{"formula": "K1 Mo2 O8 Pr1", "sg": "C2/c", "xc": "DFT-r2SCAN", "remark": "4f moments left out", "magnetization M [μB/atom]": 0.00}
{"formula": "Ge3 Pd2 Sm3", "sg": "Cmcm", "xc": "DFT-r2SCAN", "remark": "4f moments left out", "magnetization M [μB/atom]": 0.00}
{"formula": "CrAsO4", "sg": "Pnma", "xc": "r²SCAN+rVV10", "magnetization M [μB/atom]": 0.00}
{"formula": "Ca3 O8 Ta2", "sg": "I4_1/a", "xc": "DFT-HSE06", "magnetization M [μB/atom]": 0.00}